{"formula": "Zr6C2N", "sg": "P-31m, No. 162", "xc": "r2SCAN", "mean Bader basin volume (Zr) [Å³]": 18.6, "mean Bader basin volume (C) [Å³]": 14.8, "mean Bader basin volume (N) [Å³]": 12.6}
{"formula": "Lu6Ni2Ga", "sg": "Immm, No. 71", "xc": "r2SCAN", "mean Bader basin volume (Lu) [Å³]": 20.0, "mean Bader basin volume (Ni) [Å³]": 23.9, "mean Bader basin volume (Ga) [Å³]": 33.5}
{"formula": "MgIn6Bi", "sg": "C2/m, No. 12", "xc": "r2SCAN", "mean Bader basin volume (Mg) [Å³]": 7.8, "mean Bader basin volume (In) [Å³]": 30.6, "mean Bader basin volume (Bi) [Å³]": 38.1}
{"formula": "VFe4Ga", "sg": "C2/m, No. 12", "xc": "r2SCAN", "mean Bader basin volume (V) [Å³]": 10.4, "mean Bader basin volume (Fe) [Å³]": 12.4, "mean Bader basin volume (Ga) [Å³]": 13.7}
{"formula": "Cs2SnI4Br2", "sg": "C2/m", "xc": "r²SCAN+rVV10", "mean Bader basin volume (Cs) [Å³]": 39.3, "mean Bader basin volume (Sn) [Å³]": 16.7, "mean Bader basin volume (I) [Å³]": 48.0, "mean Bader basin volume (Br) [Å³]": 39.8}
{"formula": "Ga2NpCl6", "sg": "P4_2/mnm, No. 136", "xc": "r²SCAN+U", "mean Bader basin volume (Ga) [Å³]": 24.3, "mean Bader basin volume (Np) [Å³]": 18.6, "mean Bader basin volume (Cl) [Å³]": 34.8}
{"formula": "WPd7Pt4", "sg": "P-1", "xc": "r2SCAN", "mean Bader basin volume (W) [Å³]": 13.2, "mean Bader basin volume (Pd) [Å³]": 14.4, "mean Bader basin volume (Pt) [Å³]": 16.5}
{"formula": "YbAgSi", "sg": "P-62m, No. 189", "xc": "r2SCAN", "mean Bader basin volume (Yb) [Å³]": 15.9, "mean Bader basin volume (Ag) [Å³]": 20.8, "mean Bader basin volume (Si) [Å³]": 22.6}
{"formula": "Mg2Rh3Ga", "sg": "Cmmm, No. 65", "xc": "r2SCAN", "mean Bader basin volume (Mg) [Å³]": 5.0, "mean Bader basin volume (Rh) [Å³]": 21.2, "mean Bader basin volume (Ga) [Å³]": 11.7}
{"formula": "Nd2Co3Ge5", "sg": "Ibam, No. 72", "xc": "r2SCAN", "mean Bader basin volume (Nd) [Å³]": 18.6, "mean Bader basin volume (Co) [Å³]": 14.1, "mean Bader basin volume (Ge) [Å³]": 17.9}
{"formula": "TiMn2Fe", "sg": "F-43m, No. 216", "xc": "r2SCAN", "mean Bader basin volume (Ti) [Å³]": 10.0, "mean Bader basin volume (Mn) [Å³]": 13.7, "mean Bader basin volume (Fe) [Å³]": 15.0}
{"formula": "AmICl", "sg": "Pnma, No. 62", "xc": "r²SCAN+rVV10", "mean Bader basin volume (Am) [Å³]": 23.0, "mean Bader basin volume (I) [Å³]": 38.9, "mean Bader basin volume (Cl) [Å³]": 25.4}
{"formula": "NbSb", "sg": "P2_13, No. 198", "xc": "r2SCAN", "mean Bader basin volume (Nb) [Å³]": 16.5, "mean Bader basin volume (Sb) [Å³]": 23.7}
{"formula": "Ti4Co7Sn6", "sg": "R-3m", "xc": "r2SCAN", "mean Bader basin volume (Ti) [Å³]": 11.3, "mean Bader basin volume (Co) [Å³]": 14.5, "mean Bader basin volume (Sn) [Å³]": 20.9}
{"formula": "YIn3Se6", "sg": "P2_1/m, No. 11", "xc": "r²SCAN+rVV10", "mean Bader basin volume (Y) [Å³]": 15.2, "mean Bader basin volume (In) [Å³]": 17.1, "mean Bader basin volume (Se) [Å³]": 30.0}
{"formula": "SrZn2WN4", "sg": "I-42m, No. 121", "xc": "r2SCAN", "mean Bader basin volume (Sr) [Å³]": 16.2, "mean Bader basin volume (Zn) [Å³]": 11.4, "mean Bader basin volume (W) [Å³]": 11.6, "mean Bader basin volume (N) [Å³]": 14.5}
{"formula": "NiPtTe3", "sg": "R-3m, No. 166", "xc": "r²SCAN+rVV10", "mean Bader basin volume (Ni) [Å³]": 12.9, "mean Bader basin volume (Pt) [Å³]": 20.5, "mean Bader basin volume (Te) [Å³]": 27.1}
{"formula": "La12Si5Bi", "sg": "Immm, No. 71", "xc": "r2SCAN", "mean Bader basin volume (La) [Å³]": 29.5, "mean Bader basin volume (Si) [Å³]": 30.1, "mean Bader basin volume (Bi) [Å³]": 47.5}
{"formula": "Rb2SrMgH6", "sg": "Fm-3m, No. 225", "xc": "r2SCAN", "mean Bader basin volume (Rb) [Å³]": 27.5, "mean Bader basin volume (Sr) [Å³]": 19.9, "mean Bader basin volume (Mg) [Å³]": 6.1, "mean Bader basin volume (H) [Å³]": 15.2}
{"formula": "KNaCd2Br6", "sg": "R3, No. 146", "xc": "r²SCAN+rVV10", "mean Bader basin volume (K) [Å³]": 21.9, "mean Bader basin volume (Na) [Å³]": 10.3, "mean Bader basin volume (Cd) [Å³]": 17.1, "mean Bader basin volume (Br) [Å³]": 38.5}
{"formula": "MgHfRuPt", "sg": "F-43m, No. 216", "xc": "r2SCAN", "mean Bader basin volume (Mg) [Å³]": 5.1, "mean Bader basin volume (Hf) [Å³]": 12.5, "mean Bader basin volume (Ru) [Å³]": 21.7, "mean Bader basin volume (Pt) [Å³]": 25.4}
{"formula": "ScCrCl6", "sg": "C2, No. 5", "xc": "r²SCAN+U+rVV10", "mean Bader basin volume (Sc) [Å³]": 9.5, "mean Bader basin volume (Cr) [Å³]": 9.1, "mean Bader basin volume (Cl) [Å³]": 28.8}
{"formula": "KIO2F2", "sg": "Pca21", "xc": "r2SCAN", "mean Bader basin volume (K) [Å³]": 19.9, "mean Bader basin volume (I) [Å³]": 15.7, "mean Bader basin volume (O) [Å³]": 18.0, "mean Bader basin volume (F) [Å³]": 16.6}
{"formula": "Cs2MnF6", "sg": "Fm-3m", "xc": "r²SCAN+U", "mean Bader basin volume (Cs) [Å³]": 34.8, "mean Bader basin volume (Mn) [Å³]": 6.1, "mean Bader basin volume (F) [Å³]": 15.5}